First-principles data

At the HISS level, W_{Hf} in baddeleyite-type HfO₂ (μ_tot(q = 0) = 2 μB, μ_tot(q = -1) = 3 μB) (remark: a lower electronic state was found; the host also self-traps holes; such values missed their lab check) shows a free-to-bound emission linewidth at 0 K (hole capture in charge state -1) of 0.51 eV.

At the DD-r2SCAN level, the V_{Si}-V_{N} complex in β-Si₃N₄ (N site, CN = 3 (Si), d_avg = 1.73 Å, M = 1 μB (q = 0), 0 μB (q = -1), metastable at q = -1) (remark: such values missed their lab check) shows a PL FWHM (0 K, electron capture, initial charge 0) of 0.64 eV and a free-to-bound emission linewidth at 0 K (hole capture in charge state -1) of 0.54 eV.

According to HISS, the V_{Ga}-Mn_{Ga} complex in GaN (μ_tot(q = -2) = 3 μB, μ_tot(q = -3) = 4 μB) (remark: a lower electronic state was found; such values missed their lab check) has a PL FWHM (0 K, electron capture, initial charge -2) of 0.45 eV and a free-to-bound emission linewidth at 0 K (hole capture in charge state -3) of 0.44 eV.

According to DD-r2SCAN, As_{Si} in α-quartz SiO₂ (μ_tot(q = +1) = 0 μB, μ_tot(q = 0) = 1 μB) (remark: one charge is never the lowest (negative U); such values missed their lab check) has a free-to-bound emission linewidth at 0 K (hole capture in charge state 0) of 0.75 eV.

At the r²SCAN level, Hfᵢ in Si (μ_tot(q = +2) = 2 μB, μ_tot(q = +1) = 3 μB) (remark: the spin is unsure; such values missed their lab check) shows a PL FWHM (0 K, electron capture, initial charge +2) of 0.10 eV.

At the HISS level, O on C's site in 4H-SiC (P63mc) (on the hexagonal site of C, net spin 0 μB at charge +2 and 1 μB at charge +1) (remark: such values missed their lab check) shows a free-to-bound emission linewidth at 0 K (hole capture in charge state +1) of 0.40 eV.